Simulation summary

Crystal, Symmetry, System, Functional, Remark, Energy of substitution [eV]
trigonal GaAlN₂, P3m1, "carbon atom occupying a nitrogen lattice site (site 6 of 6), 1 in every 24 substituted", DFT-LDA, doubtful: it includes the strain energy of another functional's geometry, 4.5
orthorhombic Zr₂TiGeO₈, Pmmm, "nitrogen atom occupying an oxygen lattice site (next to 2 Ge and 1 Zr), 1 in every 24 substituted", SevenNet-0 (machine-learned potential), -, 4.5